## CuInP2S6-type monolayer of CuInP2S6 in its polar form, the polar form is taken with its dipole pointing up, in an applied vertical field D/ε0, positive upward, atoms held fixed
DFT-LDA results
remark: not checked against measurements
calculated electronic band gap with a field of 2 V/nm applied: 1.729 eV

## 3-layer WS2 with AbA BcB CaC stacking, stacking written from the bottom layer up, anion sites capitalized, field D/ε0 applied normal to the layers, positive toward the top, no relaxation in the field
r²SCAN+rVV10 results
remark: not checked against measurements
calculated electronic band gap with a field of 2 V/nm applied: 1.048 eV

## a parallel bilayer of WS2 on MoS2 in AbA CaC stacking, sites lettered from the bottom, anions in capitals, strained to a common lattice, in an applied vertical field D/ε0, positive upward, atoms held fixed
r²SCAN+rVV10 results
remark: not checked against measurements
calculated electronic band gap with a field of 2 V/nm applied: 1.119 eV

## an antiparallel bilayer of MoSe2 on WSe2 in AbA BaB stacking, sites lettered from the bottom, anions in capitals, strained to a common lattice, in an applied vertical field D/ε0, positive upward, atoms held fixed
rev-vdW-DF2 results
remark: not checked against measurements
calculated electronic band gap with a field of 2 V/nm applied: 1.242 eV